Simulation summary

r2SCAN ΔSCF on r2SCAN+rVV10 geometries gives a surface Ni atom (bonded to 5 Si, and to Ga of the adsorbate; 0.1 Å above the adsorbate-free surface's top heavy atom) beside reacted GaMe3 (split into CH3Ga (on Ni and Si) and 2 × CH3 (on Si)) on bare NiSi(010), in the setting Pnma, whose b is the shortest axis (coverage 0.89 per nm²) (remark: its lab check passed, but had no case like this; the thin slab distorts; the surface is metastable, as it has a lower form; other products may be lower) a core-level Ni 2p3/2 binding-energy shift (relative to the substrate's own line) of -0.66 eV, an initial-state part of the Ni 2p3/2 shift (relative to the substrate's own line) of -0.59 eV and a final-state (screening) part of the Ni 2p3/2 shift (relative to the substrate's own line) of -0.07 eV.